Calculated properties

near-interface V_Ga at the Al₂O₃/In₀.₅Ga₀.₅As(001) interface, As-terminated, 5.4 Å below the upper Al₂O₃/As-terminated In₀.₅Ga₀.₅As(001) interface (interface 1), in the In₀.₅Ga₀.₅As
functional: r2SCAN
remark: one site in one model; a metastable level in HSE06; the defect moves or rebonds away from this site; the same calculation in HSE06 missed its lab check
E(0/-1) − EV, with EV of In₀.₅Ga₀.₅As: 0.19 eV

gallium vacancy near the heterointerface of pseudomorphic In₀.₅Ga₀.₅As grown on InP(001), 2.3 Å deep in In₀.₅Ga₀.₅As, measured from interface 1, 4-fold coordinated by As
functional: HSE06
remark: one site in one model; one charge is only metastable; the defect moves or rebonds away from this site; not converged with the cell's size; this method missed its lab check
E(+1/-2) − EV, with EV of In₀.₅Ga₀.₅As: 0.53 eV
(+1/-2) charge transition level below the CBM of In₀.₅Ga₀.₅As: -0.02 eV
E(+1/-2) − EV, with EV of InP: 0.99 eV
(+1/-2) charge transition level below the CBM of InP: 0.33 eV
E(0/-1) − EV, with EV of In₀.₅Ga₀.₅As: 0.73 eV
(0/-1) charge transition level below the CBM of In₀.₅Ga₀.₅As: -0.22 eV

vacant As site close to the coherent, pseudomorphic In₀.₅Al₀.₅As/In₀.₅Ga₀.₅As(001) interface, 9.5 Å from interface 2 on the In₀.₅Ga₀.₅As side, at a site with 2 Ga and 2 In nearest neighbours
functional: TASK
remark: one site in one model; one charge is only metastable; not converged with the cell's size; the same calculation in HSE06 missed its lab check
E(-1/-2) − EV, with EV of In₀.₅Ga₀.₅As: 1.11 eV